crystal & system & theory & remark & result \\
\hline
pristine Cu(111) after an uptake of 4.6 N atoms nm⁻² & recoil ejection of CuN from the surface, kick along the outward normal to the group CuN as a whole with ligands that it shared with its neighbours, which has 8 Cu-Cu, 1 Cu-N and 3 N-Cu bonds to the surface and whose Cu lies 0.27 Å below the highest atom, 0.66 nm² cell at 0 K, one trajectory after a recoil of 8.228 eV, the departing fragment being the kicked atoms with any ligands that hung on them, less any that have broken away & r2SCAN molecular dynamics & - & μ of the departing fragment within its integration spheres at 148.95 fs 0.10 μ_B; μ of the departing fragment within its integration spheres at 174.22 fs 0.36 μ_B; μ of the departing fragment within its integration spheres at 177.02 fs 0.36 μ_B \\
amorphous Si2N2O with 1.7 NH2, 3.4 OH and 3.4 NH per nm² & recoil ejection of Si(OH) from the surface, kick along the outward normal to the group Si(OH) as a whole, which has 1 Si-O and 2 Si-N bonds to the surface and whose Si lies 2.26 Å below the highest atom, 1.18 nm² cell at 0 K, one trajectory after a recoil of 21.47 eV, the departing fragment being the kicked atoms with any ligands that hung on them, less any that have broken away & r2SCAN molecular dynamics & a learned potential made the glass & μ of the departing fragment within its integration spheres at 5.66 fs 0.00 μ_B; μ of the departing fragment within its integration spheres at 11.49 fs 0.00 μ_B; μ of the departing fragment within its integration spheres at 18.41 fs 0.00 μ_B; μ of the departing fragment within its integration spheres at 27.08 fs 0.41 μ_B; μ of the departing fragment within its integration spheres at 37.86 fs 0.44 μ_B; μ of the departing fragment within its integration spheres at 51.86 fs 0.44 μ_B \\
Si0.5Ge0.5(100)-2×1:H (one per dimer atom) + O (13.1 per nm²) & recoil ejection of SiO2(OH)2 from the surface, kick along the outward normal to the group SiO2(OH)2 as a whole with ligands that it shared with its neighbours, which has 1 O-Ge and 1 O-Si bonds to the surface and whose Si lies 1.80 Å below the highest atom, 1.22 nm² cell at 0 K, one trajectory after a recoil of 12.43 eV, the departing fragment being the kicked atoms with any ligands that hung on them, less any that have broken away & r2SCAN molecular dynamics & may be off, as the trajectory didn't conserve energy well & μ of the departing fragment within its integration spheres at 11.8 fs 0.00 μ_B; μ of the departing fragment within its integration spheres at 23.8 fs 0.00 μ_B; μ of the departing fragment within its integration spheres at 40.3 fs 0.00 μ_B; μ of the departing fragment within its integration spheres at 65.54 fs 0.00 μ_B; μ of the departing fragment within its integration spheres at 112.96 fs 0.00 μ_B; μ of the departing fragment within its integration spheres at 164.82 fs 0.00 μ_B \\
reconstructed bare monoclinic HfO2(001) with O then replaced by S at 8.5 per nm² & recoil ejection of Hf from the surface, kick along the outward normal to the Hf atom, which has 2 Hf-O and 4 Hf-S bonds to the surface and lies 1.38 Å below the highest atom, 1.06 nm² cell at 0 K, one trajectory after a recoil of 14.1 eV, the departing fragment being the kicked atoms with any ligands that hung on them, less any that have broken away & r2SCAN molecular dynamics & may be off, as the trajectory didn't conserve energy well & μ of the departing fragment within its integration spheres at 123.25 fs 0.00 μ_B; μ of the departing fragment within its integration spheres at 153.25 fs 0.00 μ_B; μ of the departing fragment within its integration spheres at 204.25 fs 0.00 μ_B; μ of the departing fragment within its integration spheres at 303.25 fs 0.00 μ_B \\
α-cristobalite SiO2(101) with 4.9 single silanols per nm², then modified (added HCl: 2.5 per nm²) & recoil ejection of H3O from the surface, kick along the outward normal to the group H3O as a whole, which has no covalent bonds to the surface and whose O lies 0.99 Å below the highest atom, 1.63 nm² cell at 0 K, one trajectory after a recoil of 1.678 eV, the departing fragment being the kicked atoms with any ligands that hung on them, less any that have broken away & r2SCAN molecular dynamics & may be off, as the trajectory didn't conserve energy well & μ of the departing fragment within its integration spheres at 13.3 fs 0.00 μ_B; μ of the departing fragment within its integration spheres at 26.8 fs 0.00 μ_B; μ of the departing fragment within its integration spheres at 40.48 fs 0.00 μ_B; μ of the departing fragment within its integration spheres at 57.08 fs 0.00 μ_B; μ of the departing fragment within its integration spheres at 76.22 fs 0.00 μ_B; μ of the departing fragment within its integration spheres at 96.54 fs 0.00 μ_B \\
pristine Al(110) after an uptake of 2.2 O atoms nm⁻² & recoil ejection of AlO from the surface, kick along the outward normal to the group AlO as a whole with ligands that it shared with its neighbours, which has 6 Al-Al, 1 Al-O and 2 O-Al bonds to the surface and whose Al lies 1.29 Å below the highest atom, 0.90 nm² cell at 0 K, one trajectory after a recoil of 8.59 eV, the departing fragment being the kicked atoms with any ligands that hung on them, less any that have broken away & r2SCAN molecular dynamics & - & μ of the departing fragment within its integration spheres at 8.66 fs 0.00 μ_B; μ of the departing fragment within its integration spheres at 17.92 fs 0.00 μ_B; μ of the departing fragment within its integration spheres at 29.14 fs 0.00 μ_B; μ of the departing fragment within its integration spheres at 40.02 fs 0.00 μ_B; μ of the departing fragment within its integration spheres at 53.2 fs 0.00 μ_B; μ of the departing fragment within its integration spheres at 69.17 fs 0.22 μ_B \\
hydroxylated m-ZrO2 (-111) bearing 4.5 bridge-bonded OH groups per nm² & recoil ejection of Zr from the surface, kick along the outward normal to the Zr atom, which has 6 Zr-O bonds to the surface and lies 2.05 Å below the highest atom, 1.33 nm² cell at 0 K, one trajectory after a recoil of 23.0 eV, the departing fragment being the kicked atoms with any ligands that hung on them, less any that have broken away & r2SCAN molecular dynamics & may be off, as the trajectory didn't conserve energy well & μ of the departing fragment within its integration spheres at 90.88 fs 0.00 μ_B; μ of the departing fragment within its integration spheres at 131.77 fs 0.00 μ_B; μ of the departing fragment within its integration spheres at 166.27 fs 0.00 μ_B; μ of the departing fragment within its integration spheres at 192.8 fs 0.00 μ_B \\
bixbyite In2O3(111) fluorinated with 3.4 bridging F per nm² & recoil ejection of InF from the surface, kick along the outward normal to the group InF as a whole with ligands that it shared with its neighbours, which has 3 In-O, 2 In-F and 2 F-In bonds to the surface and whose In lies 1.50 Å below the highest atom, 1.78 nm² cell at 0 K, one trajectory after a recoil of 12.94 eV, the departing fragment being the kicked atoms with any ligands that hung on them, less any that have broken away & r2SCAN molecular dynamics & - & μ of the departing fragment within its integration spheres at 13.62 fs 0.00 μ_B; μ of the departing fragment within its integration spheres at 25.08 fs 0.00 μ_B; μ of the departing fragment within its integration spheres at 40.47 fs 0.00 μ_B; μ of the departing fragment within its integration spheres at 57.73 fs 0.00 μ_B; μ of the departing fragment within its integration spheres at 80.47 fs 0.00 μ_B; μ of the departing fragment within its integration spheres at 107.47 fs 0.00 μ_B \\